Computed values

r²SCAN+rVV10 run on zinc-blende ZnS (space group F-43m), (110) surface, 7.6 Å film finished: calculated band gap = 2.98 eV; vs lab value: bulk ZnS (β, F-43m): band gap 3.66 eV
r2SCAN run on rhombohedral GaInO4Zn(11-20) surface (space group R3m, no. 160), 6.6 Å slab finished: calculated smallest direct gap = 2.227 eV; vs lab value: bulk GaInO4Zn (R-3m): band gap 3.5 eV (single crystal)
WC run on Br2CrI, 2D slab finished: ionization energy = 5.91 eV
LDA run on L12 Pt3Zn(111) surface, 4.5 Å slab finished: surface energy = 2.00 J/m2
r²SCAN+D3(BJ)-ATM run on tetragonal C3HfNbTa (space group I4mm, no. 107) finished: volume = 11.5 Å³/atom
PBEsol run on monoclinic MnSe (space group C2/m, no. 12), chlorine substituting for selenium (Cl_Se), +2% biaxial strain in the (11-20) plane, 1/18 doping finished: lattice constant a = 6.596 Å, lattice constant b = 3.677 Å, lattice constant c = 3.813 Å, mean distance from the doped site to its 6 nearest neighbours = 2.826 Å, change in volume per atom = -0.462 %
HSE06+D3(BJ)-ATM run on ordered Mg0.5Zn0.5Se, (11-20)-oriented slab, thickness ≈ 8 Å, indexed as {110} in the underlying cubic cell finished: calculated band gap = 3.32 eV
PBEsol run on orthorhombic CN2Ta3 (space group Ama2, no. 40) finished: energy of formation = -1.02 eV/atom
PBEsol run on In2Ga4AsSb5 (space group Pm), neutral Ga vacancy (site 2 of 4), 24-atom cell, from the pure elements finished: defect formation energy = 2.13 eV
PET-OMat-S (machine-learned potential) run on tetragonal AgHfTi (space group I4mm, no. 107) finished: elastic constant C44 = 63.17 GPa, Poisson's ratio (Hill average) = 0.317, longitudinal speed of sound in a polycrystal = 4.110 km/s, transverse speed of sound in a polycrystal = 2.129 km/s, elastic Debye temperature = 265.5 K
PBEsol run on tetragonal ordered Hf0.5Ti0.5N (space group P4/mmm, no. 123), neutral vacancy on the nitrogen sublattice (V_N) (next to 2 Hf and 4 Ti), 32-atom supercell finished: mean outward shift of the defect site's first shell of neighbours = 0.100 Å, largest shift of a host atom = 0.122 Å
AM05 run on rhombohedral NiO (space group R-3m, no. 166), neutral vacancy on the nickel sublattice (V_Ni), supercell of 28 atoms, under oxygen-rich conditions (remark: doubtful: it includes the strain energy of another functional's geometry) finished: defect formation energy = -1.43 eV